r2SCAN+rVV10 predicts that cubic BaTe(100) covered by hexagonal Mg(0001) (remark: this method failed a lab check: work of separation) has a work of separation of 0.458 J/m^2.
r2SCAN+rVV10 predicts that P212121 KAs(010) on P-3m1 MgBr2(0001), fit 2 has a work of separation of 0.105 J/m^2, a minimum interfacial distance of 3.37 Å and an interfacial dipole of 0.0130 eV.
r2SCAN+rVV10 gives orthorhombic RuSb2(010) covered by trigonal CuScS2(11-20) a work of separation of 0.826 J/m^2, a minimum interfacial distance of 2.47 Å and an interfacial dipole of -0.254 eV.
r2SCAN+rVV10 gives TiO2(110) [P42/mnm] covered by orthorhombic BaH2(011) a work of separation of 1.38 J/m^2, a minimum interfacial distance of 1.79 Å and an interfacial dipole of -1.33 eV.
r2SCAN+rVV10 gives rhombohedral CuAlO2(01-12) covered by bcc Na(110) (remark: this method failed a lab check: work of separation) a work of separation of 0.584 J/m^2.
r2SCAN+rVV10 predicts that Im-3m Ta(110) on I4/mmm Sr4P2O(101) (remark: this method failed a lab check: work of separation) has a work of separation of 1.81 J/m^2.
r2SCAN+rVV10 predicts that F-43m ScNiBi(110) on P42/mnm TiO2(100) has a work of separation of 1.27 J/m^2, a minimum interfacial distance of 1.92 Å and an interfacial dipole of -1.31 eV.
r2SCAN+rVV10 gives cubic SrTiO3(100) covered by hexagonal MoS2(0001) a work of separation of 0.491 J/m^2, a minimum interfacial distance of 2.83 Å and an interfacial dipole of -0.170 eV.
r2SCAN+rVV10 predicts that tetragonal Zr2Ni(110) covered by tetragonal V5Si3(101) has a work of separation of 4.44 J/m^2, a minimum interfacial distance of 2.61 Å and a work function of V5Si3 minus that of Zr2Ni of 0.842 eV.
r2SCAN+rVV10 gives palmierite-type Ba3V2O8(01-15) covered by AlB2-type YbSi2(11-21) (remark: this method failed a lab check: work of separation) a work of separation of 1.06 J/m^2.
r2SCAN+rVV10 gives Fm-3m HfC(100) on P63/mmc Ta4AlC3(0001) a work of separation of 3.47 J/m^2, a minimum interfacial distance of 2.33 Å and a work function of HfC minus that of Ta4AlC3 of -0.770 eV.
r2SCAN+rVV10 predicts that tetragonal SrTiN2(001) covered by cubic SrTiO3(100) has a work of separation of 3.20 J/m^2, a minimum interfacial distance of 2.05 Å and an interfacial dipole of 2.71 eV.